First-principles data

According to r²SCAN+rVV10, the reaction Ti(NMe2)4 → C8H23N4Ti* + H* (by C-H scission; Ti(NMe2)4 = tetrakis(dimethylamido)titanium) at a full inhibitor layer of acetylacetone (enol) (bound by Hacac → C5H7O2* + ½ H2; 2.5 per nm²), less one molecule per cell, on Ru (0001), bare (cell footprint 1.57 nm²) has a partial charge of the reacting Ru atom at the transition state from Bader analysis of 0.06 e, a partial charge of the reacting C atom at the transition state from Bader analysis of 0.35 e and a partial charge of the reacting H atom at the transition state from Bader analysis of -0.16 e.